Calculated properties

When a Sn_Cd center in CdCN2 (cadmium cyanamide) (R-3m) (sublattice concentration 1/8) is calculated with DFT-LDA (remark: doubtful: it includes the strain energy of another functional's geometry), the substitution energy is 0.68 eV.
When the (11-20) surface of V2SnO6 (P-31m) (7.3 Å film) is calculated with HSE06 hybrid DFT, the calculated smallest direct gap is 1.980 eV.